reduced-density amorphous InGaZnO₄ (ρ = 5.53 g cm⁻³), O atom (bonded to 2 In and 1 Ga; 3.38 Å from the defect) at an O vacancy holding two H (charge 0; as two H on metals; the missing O was bonded to 3 In and 1 Ga; nearest metals Ga at 1.9 Å, In at 2.3 Å, In at 2.4 Å, In at 2.8 Å and In at 3.6 Å); LAK on r²SCAN geometries (remark: such values missed their lab check; a learned potential made the glass; includes a lasting rearrangement of the glass); C_Q (e²qQ/h) of ¹⁷O 4.75 MHz
regular As-As bond with added 2 H near the interface of Al2O3 on As-terminated In0.5Ga0.5As(001), interface 1 (Al₂O₃ on the upper As-terminated In₀.₅Ga₀.₅As(001) face), 1.2 Å into the In₀.₅Ga₀.₅As; HSE06 hybrid DFT (remark: one site in one model); net spin magnetic moment in charge state +2 0.00 Bohr magnetons
Ca-doped, O-deficient tetragonal ZrO₂ (P42/nmc) with Ca on 6.25% of cation sites and compensating vacancies on 3.12% of O sites, coherent with the (111) plane of the polar phase at +2% biaxial strain, in its own most stable orientation, one SQS supercell (Zr₃₀Ca₂O₆₂); r2SCAN meta-GGA (remark: not checked against measurements; the tetragonal cell is distorted, and is tetragonal only on average); average ion-clamped dielectric constant ε∞ 4.90
amorphous Si3N4 with 4.3 NH2 and 4.3 NH per nm², reaction AsH3 → AsH2* + H* (with the H going to the surface's N, opening one of the surface's Si-N bonds), 1.16 nm² cell; HSE06-D3(BJ)//r²SCAN+rVV10 (remark: r2SCAN+rVV10 missed its lab check on barriers; its edge-sharing tetrahedra may be unusually reactive; one patch of a glass that a learned potential made; the slab has a lower form); barrier height measured from the adsorbed state 1.04 eV; transition-state energy relative to the separated reactants 0.53 eV